{"compound": "LaCoAs2", "space_group": "P4/nmm", "method": "DFT-r2SCAN", "net magnetization [μB/atom]": 0.00}